Task: estimate the HSE result for a substitutional Mo impurity at the In site next to a native O interstitial (Mo_In–O_i) in bixbyite In2O3 (charge 0, spin 1/2, on the In site with 6 O at a mean 2.19 Å, about C1 symmetry, nucleus: Mo with 7 O at 1.80 to 2.38 Å, part of the defect and with the most spin) (remark: not checked against measurements).
Answer: ⁹⁵Mo nuclear quadrupole coupling constant -9.54 MHz and quadrupolar asymmetry parameter η_Q 0.50

Q: What does r²SCAN give for interstitial Co in ZnInGaO4 [R3m] (remark: the guest may have taken a host atom's site; this charge state isn't settled)?
A: The cobalt Bader net charge at a total defect charge of +4 is 1.73 e.

Q: What does r²SCAN on HSE06 geometries give for a substitutional Ca impurity at the Y site next to a substitutional N impurity at the O site (Ca_Y–N_O) in cubic Y2O3 (charge -1, spin 1/2, on the Y site with 6 O at a mean 2.28 Å, about C1 symmetry, nucleus: O with 3 Y at 2.21 to 2.29 Å and 1 Ca at 2.38 Å, 3.1 Å from the atom with the most spin)?
A: The oxygen-17 quadrupole coupling constant (QCC) is -1.06 MHz and the Voronoi spin population of the atom is 0.013 electrons.

Q: What does r²SCAN give for the recoil ejection of TiH from the surface of surface obtained by adding 11.2 H atoms per nm² to the bare (100) face of TiN (outward-normal kick to the whole TiH group, 4 Ti-N and 1 Ti-H bonds to the surface, Ti 2.67 Å below the highest atom, 0.71 nm² cell, 0 K)?
A: The mean Bader charge ⟨q_N⟩ of its bonding partners before the recoil is -1.73 e.

Q: What does ωB97M-V/C-PCM//B3LYP-D4 give for aqueous-phase rupture of the Si–O linkage by the HF2⁻ ion in zirconium silicate modeled as the cluster SiF3-OZr(OH)3 (explicit solvation by 3 further H2O, 1 mol dm⁻³ etchant, by an associative mechanism) (remark: this method missed its lab check; includes the metal's uptake of water; the metal may hold too few waters; forms with a further bridge, which can be much lower, were left out)?
A: The ΔG(separated reactants → reactant complex) at 25 °C is -54.1 kJ/mol, the Gibbs free energy change at 25 °C from the separated reactants to transition state 1 (Si-F bond-forming step) is -56.6 kJ/mol, the Gibbs energy change from the separated reactants to the first intermediate (adduct) at 25 °C is -88.6 kJ/mol, the relative Gibbs energy of TS2 (hydrogen transfer, 25 °C, separated reactants as zero) is -60.2 kJ/mol, the G(INT2, adduct) − G(separated reactants) at 25 °C is -68.9 kJ/mol and the Gibbs free energy of TS3 (Si-F bond formation) relative to the separated reactants at 25 °C is -46.4 kJ/mol.

Task: estimate the r²SCAN on r²SCAN+rVV10 geometries result for a slab model of the orthorhombic Pca21 Hf0.5Zr0.5O2 (001) surface (free-standing, 6 cation layers) (polar axis ∥ c, alternating Hf/Zr planes, 2 H2O added per face per 26 Å², +/− faces from as-cut P) (remark: the same calculation in r2SCAN+rVV10 missed its lab check; the film left that phase as it relaxed, and what it became depends on the search; rough, as the bare film leaves this phase).
Answer: binding energy per adsorbed H2O relative to the pristine film (negative for favorable binding) -1.382 eV

Task: estimate the B3LYP-D4/C-PCM result for the third transition state for Si–N bond breaking in aqueous silicon nitride etching by H2O with the aid of NH3 (cluster model Si(NH2)F2-N(SiH3)2) (3 further explicit waters, etchant at 1 mol/L, associative path; at this point: H transfer).
Answer: length of the Si–N bond to the leaving group 1.755 angstrom and imaginary frequency (absolute value) 1066 cm-1

Task: estimate the r²SCAN on r²SCAN+rVV10 geometries result for a surface N atom (bonded to 3 Si, and to Al of the adsorbate; 1.5 Å below the adsorbate-free surface's top heavy atom) beside the adsorbed product of the step AlMe2(OiPr) → AlMe(OiPr)* + Me* on bare β-Si3N4 (0001) surface (adsorption density 0.67 nm⁻²) (remark: the surface is metastable, as it has a lower form; the product may have lower forms).
Answer: ground-state partial charge on N from Bader analysis -2.33 e and atoms-in-molecules (AIM) charge on N with the core vacancy present and its charge counted -1.75 e

Q: What does optB88-vdW//rev-vdW-DF2 give for Al(C2H5)3* dissociation to Al(C2H5)2* and C2H5* on the Al-terminated Al3Ta(110) surface at a precoverage of 5.0 I nm⁻² (slab area 1.4 × 10⁻¹⁴ cm² per cell) (remark: the same calculation in rev-vdW-DF2 missed its lab check on clean surfaces' barriers; the saddle has no imaginary mode on a rigid slab; it binds differently on the clean surface; the clean surface's value is doubtful)?
A: The change in apparent activation energy relative to the clean surface, both measured from the gas phase is 0.59 eV.

Q: What does HSE06 (relaxed in HSE06) give for H at an interstitial site in amorphous Sn-Zn oxide (Sn:Zn = 2:1 at. ratio) (9 sites able to capture electrons sampled, E_F − E_CBM = 0) (remark: a learned potential made the glass; not checked against measurements)?
A: The proportion of sites with a stable charge of +1 is 100 %.

Q: What does r²SCAN on HSE06 geometries give for a substitutional C impurity at the O site next to a substitutional Ge impurity at the Al site (C_O–Ge_Al) in α-Al2O3 (charge +1, spin 1, about C1 symmetry, nucleus: O with 4 Al at 1.86 to 2.00 Å, 2.68 Å from the atom with the most spin) (remark: in a test radical the isotropic part was over 25% off the all-electron value)?
A: The isotropic ¹⁷O hyperfine constant A_iso is -13.2 MHz and the electron–nuclear dipolar coupling constant T for ¹⁷O (A∥ = A_iso + 2T) is -4.03 MHz.

Q: What does r²SCAN+rVV10 give for a neutral Bi atom on Si's site in clean Si(001)-(2×1) under +3.0% biaxial strain (slab model with a 2.51 nm² lateral cell) (remark: a bare dimer is flat rather than buckled in some state; a structure isn't fully relaxed; includes a rearrangement of the surface; on this stretched face a flat dimer may be lower; the reference has a trapped carrier, so it depends on that one's depth)?
A: The mean Bi–host bond length at a layer-3 site under a dimer row is 2.86 angstrom.